Calculated properties

Task: estimate the PBEsol result for the band of the Si-O stretch of OH bonded to Si (mixed with the bend of OH bonded to Si; motion of the slab's own bonds; 6 modes per cell) at the reacting site before the step O-H* + SiMe2(NMe2)2 → O-SiMe2(NMe2)* + HNMe2 on α-cristobalite SiO2(101) slab bearing 4.9 single silanols (≡Si-OH) per square nanometer of surface (1.6 nm² supercell) (remark: such values missed their lab check in r2SCAN+rVV10).
Answer: intensity-weighted mean harmonic frequency 906 cm⁻¹

Task: estimate the r2SCAN result for the B-B pair (BAl–BAl) in aluminum nitride (charge +1, C1 symmetry, local vibrational mode: the highest of 2).
Answer: harmonic frequency 965 cm⁻¹ and harmonic wavenumber ω for the doubly ¹⁰B-substituted defect (¹¹B₂ → ¹⁰B₂) 994 cm⁻¹

Task: estimate the r2SCAN+rVV10 result for a gain peak (mostly the symmetric C-H stretch of CH3 bonded to C) in the infrared difference spectrum (after less before, reacting groups only, field normal to the surface, 20 cm-1 line width) of the step ZnEt2 → ZnEt* + Et* on bare Mo(110) (1.1 nm² cell) (remark: such values missed their lab check in r2SCAN+rVV10; the product may have lower forms).
Answer: harmonic vibrational frequency 2964 cm⁻¹

Q: What does rev-vdW-DF2 give for the band of the bend of OH bonded to two Al (the higher in wavenumber of 2 such; one mode per cell) at the reacting site after the step O-H* + Ru(EtCp)2 → O-Ru(EtCp)* + EtCpH on hydroxylated α-Al2O3(0001), with 15.3 bridging OH per nm² (1.4 nm² cell) (remark: such values missed their lab check in r2SCAN+rVV10; the product may have lower forms; less sure, as it couples to atoms that were held)?
A: The harmonic vibrational frequency is 782 cm⁻¹.

Q: What does rev-vdW-DF2 give for the band of the rock of CH2 bonded to C and Ir (mixed with the rock of CH3 bonded to C; one mode per cell) at the reacting site before the step Et* + H* → C2H6 (earlier: C2H6 dissociates at a bond to H) on clean Ir(111) surface (1.0 nm² supercell) (remark: such values missed their lab check in r2SCAN+rVV10)?
A: The harmonic vibrational frequency is 650 cm⁻¹.

Q: What does PBEsol at r2SCAN's lattice give for Mg on Hf's site next to N on O's site in HfZrO4 in Pc (polar orthorhombic phase, Hf and Zr in alternate (001) planes, charge +3, at a 3-fold site of O, C1 symmetry, local vibrational mode: the 2nd highest of 3, an asymmetric O-N-O stretch) (remark: its lab check passed, but had no case like this)?
A: The harmonic frequency is 1241 cm⁻¹.

Q: What does rev-vdW-DF2 give for the band of the Ga-O stretch of OH bonded to Ga (the higher in wavenumber of 2 such; one mode per cell) at the reacting site before the step O-H* + O-AlCl2* → (O)2AlCl* + HCl (earlier: AlCl3 monomer binds at O-H and loses Cl as HCl) on amorphous InGaZnO4 with 6.9 OH per nm² (1.2 nm² cell) (remark: such values missed their lab check in r2SCAN+rVV10; one small patch, and a learned potential made the glass; other bonds also changed, which the equation doesn't show)?
A: The harmonic vibrational frequency is 643 cm⁻¹.

Q: What does r2SCAN give for P on N's site next to interstitial Ga in wurtzite GaN in P63mc (charge +1, C1 symmetry, local vibrational mode: the highest of 4 found about its light atoms, in a phonon gap) (remark: its lab check passed, but had no case like this)?
A: The harmonic frequency is 482 cm⁻¹.

Q: What does PBEsol at r2SCAN's lattice give for the Si-Al pair (SiGe–AlGe) in quartz-type germanium dioxide (charge -1, C1 symmetry, local vibrational mode: the 2nd highest of 11, mostly of atoms other than the defect's Si and Al) (remark: its lab check passed, but had no case like this; may lie within the host's longitudinal optical band)?
A: The harmonic frequency is 977 cm⁻¹.

Q: What does HSE06 at r2SCAN's lattice give for an interstitial H atom (H_{i}) in zinc-blende ZnS in F-43m, No. 216 (charge +1, C3v symmetry, local vibrational mode: the highest of 4 found about its light atoms, mainly a stretch of S-H)?
A: The vibrational wavenumber in the harmonic approximation using a cell with 64 sites and a single k point is 2744 cm⁻¹.

Task: estimate the r2SCAN result for Be on Al's site next to O on As's site in zinc-blende AlAs in F-43m (charge 0, C3v symmetry, local vibrational mode: the 4th highest of 7, mostly of atoms other than the defect's O and Be, 2-fold degenerate, in a phonon gap) (remark: its lab check passed, but had no case like this).
Answer: harmonic frequency 311 cm⁻¹

Task: estimate the RPBE at r2SCAN's lattice result for the vacancy-B pair (VO–BSi) in hafnon (hafnium silicate) (charge 0, Cs symmetry, local vibrational mode: the 2nd highest of 2) (remark: its lab check passed, but had no case like this; may lie within the host's longitudinal optical band).
Answer: harmonic frequency 1132 cm⁻¹

Task: estimate the RPBE at r2SCAN's lattice result for Be incorporated on the Ga sublattice (BeGa) in CuAu-I ordered InGaAs2 in P-4m2, No. 115 (In and Ga in alternate (001) planes (the real alloy is mostly random), charge -1, D2d symmetry, local vibrational mode: the highest of 2, 2-fold degenerate).
Answer: vibrational wavenumber in the harmonic approximation using a cell with 64 sites and a single k point 466 cm⁻¹

Q: What does PBEsol give for the band of the antisymmetric Mo-O stretch of O bonded to two Hf and Mo (mixed with the skeletal bend at Hf bonded to seven O; skeletal bend at Mo bonded to five O; the higher in wavenumber of 2 such; one mode per cell) at the reacting site after the step O-H* + O-MoO2Cl* → (O)2MoO2* + HCl (earlier: MoO2Cl2 binds at O-H and loses Cl as HCl) on hydroxylated (001)-oriented monoclinic HfO2 surface with 7.6 × 10¹⁴ bridging OH/cm² (1.1 nm² supercell) (remark: such values missed their lab check in r2SCAN+rVV10; the product may have lower forms; less sure, as it couples to atoms that were held)?
A: The harmonic vibrational frequency is 632 cm⁻¹.

Q: What does PBEsol give for the band of the symmetric Ru-Si stretch of Si bonded to three Ru (one mode per cell) at the reacting site after the step SiH2* → SiH* + H* (earlier: SiH4 dissociates at its bond to H, then the fragment gives H to the face) on clean Ru(0001) surface (1.0 nm² supercell) (remark: such values missed their lab check in r2SCAN+rVV10; one H had left the Si atom beforehand, which the equation doesn't show; the product may have lower forms)?
A: The harmonic vibrational frequency is 376 cm⁻¹.

Q: What does PBEsol give for the band of the Si-N stretch of NH2 bonded to Hf and Si (one mode per cell) at the reacting site after the step N-H* + Hf(NEtMe)4 → N-Hf(NEtMe)3* + HNEtMe on β-Si3N4(0001) covered with NH2 (6.0 nm⁻²) and NH (6.0 nm⁻²) (1.5 nm² supercell) (remark: such values missed their lab check in r2SCAN+rVV10; the product may have lower forms)?
A: The harmonic vibrational frequency is 778 cm⁻¹.

Task: estimate the HSE06 at r2SCAN's lattice result for the Mg-B pair (MgC–BC) in cubic carbon in Fd-3m, No. 227 (charge 0, Cs but nearly C3v symmetry, local vibrational mode: the highest of 2, mainly a stretch of C-B).
Answer: harmonic frequency 1414 cm⁻¹

Task: estimate the rev-vdW-DF2 result for the band of the skeletal bend at C bonded to Mo and O (mixed with the skeletal bend at Mo bonded to five C and four Cu; the 2nd highest in wavenumber of 3 such; 4 modes per cell) at the reacting site after the step Mo(CO)6 → Mo(CO)5* + CO* on clean Cu(111) surface (0.9 nm² supercell) (remark: such values missed their lab check in r2SCAN+rVV10; the product may have lower forms).
Answer: intensity-weighted mean harmonic frequency 465 cm⁻¹

Task: estimate the PBEsol result for the band of the umbrella of CH3 bonded to C (mixed with the wag of CH2 bonded to C and N; 4 modes per cell) at the reacting site after the step Hf(NEtMe)4 → Hf(NEtMe)3* + NEtMe* on clean p(2×2)-reconstructed Ge(100) surface with asymmetric dimers (1.3 nm² supercell) (remark: another conformer than in r2SCAN+rVV10; the product may have lower forms).
Answer: intensity-weighted mean harmonic frequency 1333 cm⁻¹

Q: What does RPBE at r2SCAN's lattice give for N on As's site next to a vacancy of As in zinc-blende GaAs in F-43m (charge +1, C1 symmetry, local vibrational mode: the 3rd highest of 3) (remark: the cell may be too small)?
A: The vibrational wavenumber in the harmonic approximation using a cell with 64 sites and a single k point is 396 cm⁻¹.

Task: estimate the PBEsol result for the band of the Si-H stretch of SiH bonded to Ge and two Si (one mode per cell) beside the reacting site before the step SiH3CH3(g) → SiH2CH3* + H* (at two bonded surface atoms (bare Ge and bare Ge)) on H-terminated Si(110) (apart from the reaction site) (1.3 nm² supercell).
Answer: harmonic vibrational frequency 2061 cm⁻¹

Q: What does HSE06 give for O on Se's site next to a vacancy of W in 2H-WSe2 in P63/mmc (2H polytype, at the measured lattice, charge -1, Cs symmetry, local vibrational mode: the 3rd highest of 4) (remark: the ground state's spin is unsure; may lie within the host's longitudinal optical band)?
A: The harmonic frequency is 319 cm⁻¹.

Q: What does r2SCAN+rVV10 give for the band of the Hf-O stretch of O bonded to Ga and Hf (mixed with the Ga-O stretch of O bonded to Ga and Hf; one mode per cell) at the reacting site after the step HfCl4 → HfCl3* + Cl* on clean β-Ga2O3(010) slab (1.4 nm² supercell) (remark: such values missed their lab check in r2SCAN+rVV10; other bonds also changed, which the equation doesn't show; the product may have lower forms)?
A: The harmonic vibrational frequency is 910 cm⁻¹.

Q: What does PBEsol give for the band of the Ti-F stretch of F bonded to Ti (one mode per cell) on fluorinated rutile TiO2(110), with 5.2 terminal F and 5.2 bridging F per nm² (1.1 nm² cell) (remark: such values missed their lab check in r2SCAN+rVV10; one of several forms of this termination)?
A: The harmonic vibrational frequency is 757 cm⁻¹.

Task: estimate the PBEsol at r2SCAN's lattice result for the F-Ti pair (F_{i}–Ti_{Si}) in 4H-silicon carbide (4H polytype, charge +1, nearly C3v symmetry, local vibrational mode: the only one, mainly a stretch of C-F) (remark: may lie within the host's longitudinal optical band).
Answer: harmonic frequency 965 cm⁻¹

Task: estimate the PBEsol at r2SCAN's lattice result for Al on La's site next to Al on La's site in hexagonal La2O3 in P-3m1 (charge 0, Ci but nearly C2h symmetry, local vibrational mode: the 3rd highest of 7) (remark: its lab check passed, but had no case like this).
Answer: harmonic frequency 683 cm⁻¹

Task: estimate the PBEsol at r2SCAN's lattice result for the vacancy-C pair (VB–CAs) in cubic boron arsenide (charge -1, C3v symmetry, local vibrational mode: the 3rd highest of 5, mostly of atoms other than the defect's C, in a phonon gap) (remark: its lab check passed, but had no case like this; the ground state's spin is unsure; another spin is lower in r2SCAN).
Answer: vibrational wavenumber in the harmonic approximation using a cell with 64 sites and a single k point 534 cm⁻¹

Q: What does RPBE at r2SCAN's lattice give for Si on Y's site in cubic Y2O3 in Ia-3 (charge +2, C1 but nearly C2 symmetry, local vibrational mode: the highest of 4, mainly a stretch of O-Si) (remark: its lab check passed, but had no case like this)?
A: The harmonic frequency is 755 cm⁻¹.

Task: estimate the r2SCAN result for the N-Al pair (NO–AlSn) in rutile tin dioxide (charge +4, C1 symmetry, local vibrational mode: the 5th highest of 6 found about its light atoms) (remark: its lab check passed, but had no case like this; the defect has a further local mode, which wasn't calculated; may lie within the host's longitudinal optical band).
Answer: harmonic frequency 793 cm⁻¹